| crystal | symmetry | system | functional | remark | axial hyperfine parameter b of ⁹¹Zr (defined by A∥ = a + 2b) [MHz] |
|---|---|---|---|---|---|
| monoclinic ZrO2 | - | C-Mg pair (C_{O}–Mg_{Zr}), charge 0, spin 1, on the O site with 3 Zr at a mean 2.09 Å, about C1 symmetry, nucleus: Zr with 6 O at 2.11 to 2.20 Å and 1 C at 2.36 Å, 2.36 Å from the atom with the most spin | DD-PBE0 on HSE06 geometries | the isotropic part lacks core polarization | -5.41 |
| ordered Hf0.5Zr0.5O2 | Pc | W substitutional on Hf, polar orthorhombic phase, Hf and Zr in alternate (001) planes, charge +1, spin 1/2, about C1 symmetry, nucleus: Zr with 7 O at 2.03 to 2.28 Å, 3.49 Å from the atom with the most spin | r2SCAN on HSE06 geometries | hardly checked against measurements for such a metal; the isotropic part lacks core polarization; in a test radical the isotropic part was over 25% off the all-electron value | -0.31 |
| hexagonal La2O3 | P-3m1 | Si on La's site next to Zr on La's site, charge +1, spin 1/2, about Cs symmetry, nucleus: Zr with 5 O at 2.04 to 2.45 Å and 1 Si at 3.09 Å, part of the defect and with the most spin | r2SCAN on HSE06 geometries | hardly checked against measurements for such a metal; this charge is never the stable one; the orbital term is left out, and may be large; the isotropic part lacks core polarization; in a test radical the isotropic part was over 25% off the all-electron value | -2.07 |
| AlN | - | C-Zr pair (C_{N}–Zr_{Al}), charge +1, spin 1/2, about C3v symmetry, nucleus: Zr with 3 N at 2.04 Å and 1 C at 2.10 Å, part of the defect, 2.1 Å from the atom with the most spin | HSE06 | the isotropic part lacks core polarization | -22.9 |
| cubic Y2O3 | Ia-3 | F on O's site next to Zr on Y's site, charge -1, spin 1/2, on the Y site with 6 O at a mean 2.28 Å, about C1 symmetry, nucleus: Zr with 5 O at 2.07 to 2.44 Å, part of the defect, 3.94 Å from the atom with the most spin | HSE06 | hardly checked against measurements for such a metal; the isotropic part lacks core polarization | -0.19 |
| zircon (ZrSiO4) | - | H-H pair (H_{i}–H_{i}), charge -1, spin 1/2, about C1 symmetry, nucleus: Zr with 8 O at 2.15 to 2.30 Å and 2 H at 2.29 to 2.46 Å, 3.63 Å from the atom with the most spin | HSE06 | hardly checked against measurements for such a metal; this charge is never the stable one; the orbital term is left out, and may be large; the isotropic part lacks core polarization | 3.97 |